When Cd at an interstitial site in c-Si (total spin moment of 1 μB in the +1 charge state and 0 μB in the 0 charge state, with a metastable structure in the 0 charge state) is calculated with r2SCAN (remark: one charge is never the lowest (negative U); such barriers missed their lab check, and real ones can be far lower), the Marcus capture barrier (electron capture at charge +1) is 1.35 eV.